VMoMnFeAl (space group R3m), (11-20) surface, 4.1 Å film / SevenNet-0 (machine-learned potential) / surface energy per unit area 2.54 J m⁻²
SrPdSi (space group No. 198), (001) facet, slab thickness = 6.5 Å / DFT-r2SCAN / surface energy per unit area 1.10 J m⁻²
Nb₂Co₃Ge (space group No. 194), (101̄0) facet, slab thickness = 4.2 Å / DFT-r2SCAN / surface energy per unit area 2.87 J m⁻²
Ag₆ZnGa₅ (space group No. 12), (010) facet, slab thickness = 4.4 Å / DFT-HSE06 (remark: doubtful: it includes the strain energy of another functional's geometry) / surface energy per unit area 0.82 J m⁻²
LiInSi₂O₆ (space group No. 15), (001) facet, slab thickness = 5.1 Å / SevenNet-l3i5 (machine-learned potential) / surface energy per unit area 1.17 J m⁻²
LaNbSi₃ (space group No. 194), (112̄0) facet, slab thickness = 12.4 Å / DFT-PBEsol / surface energy per unit area 1.78 J m⁻²
Mg₂RuH₆ (space group No. 225), (111) facet, slab thickness = 15.2 Å / BLYP (remark: doubtful: it includes the strain energy of another functional's geometry) / surface energy per unit area 0.25 J m⁻²
Rh₅Al (space group No. 123), (110) facet, slab thickness = 7.7 Å / DFT-r2SCAN / surface energy per unit area 2.41 J m⁻²
Ca₂LaCu (space group No. 99), (110) facet, slab thickness = 10.2 Å / DFT (LDA) (remark: doubtful: it includes the strain energy of another functional's geometry) / surface energy per unit area 0.68 J m⁻²
MgCdTe₂ (space group No. 26), (110) facet, slab thickness = 15.8 Å / DFT-PBEsol / surface energy per unit area 0.29 J m⁻²
Na₂Li₂SrP₂ (space group No. 166), (112̄0) facet, slab thickness = 11.1 Å / DFT-HSE06 / surface energy per unit area 0.71 J m⁻²
SrRuIrGa2 (space group I-4m2), (100) surface, 12.7 Å film / DFT-HSE06 (remark: doubtful: it includes the strain energy of another functional's geometry) / surface energy per unit area 1.49 J m⁻²
Ta2MoN3 (space group P-62m), (10-11) surface, 9.7 Å film / DFT-PBEsol / surface energy per unit area 2.19 J m⁻²
SnSe3 (space group P21/m), (100) surface, 16.8 Å film / DFT-r2SCAN / surface energy per unit area 0.14 J m⁻²
TiNbMo₄ (space group No. 65), (010) facet, slab thickness = 14.3 Å / DFT-PBEsol / surface energy per unit area 4.10 J m⁻²
MgRuGa (space group No. 107), (110) facet, slab thickness = 13.5 Å / HSEsol+SOC (remark: doubtful: it includes the strain energy of another functional's geometry) / surface energy per unit area 1.78 J m⁻²
PbS₂ (lead(IV) sulfide) (space group No. 205), (110) facet, slab thickness = 9.7 Å / PET-MAD-S 1.6 (machine-learned potential) / surface energy per unit area 0.29 J m⁻²
Sn₅SSe₄ (space group No. 12), (100) facet, slab thickness = 6.0 Å / DFT-PBEsol / surface energy per unit area 0.39 J m⁻²
Zr4GeSi (space group P4/mcc), (101) surface, 6.2 Å film / r2SCAN+SOC (remark: doubtful: it includes the strain energy of another functional's geometry) / surface energy per unit area 2.02 J m⁻²
Sr₅CaO₆ (space group No. 12), (010) facet, slab thickness = 16.1 Å / DFT-r2SCAN / surface energy per unit area 1.28 J m⁻²
BaSrIrGa (space group No. 160), (112̄0) facet, slab thickness = 8.7 Å / DFT-r2SCAN / surface energy per unit area 0.59 J m⁻²
SrNi₄Sn₂ (space group No. 140), (101) facet, slab thickness = 13.7 Å / DFT-HSE06 (remark: doubtful: it includes the strain energy of another functional's geometry) / surface energy per unit area 1.20 J m⁻²
Mg2LaPt2 (space group I4/mmm), (100) surface, 8.1 Å film / r2SCAN+SOC (remark: doubtful: it includes the strain energy of another functional's geometry) / surface energy per unit area 1.15 J m⁻²
Ir₂BiO₆ (space group No. 162), (112̄0) facet, slab thickness = 10.6 Å / DFT-r2SCAN (remark: not the ground state) / surface energy per unit area 1.36 J m⁻²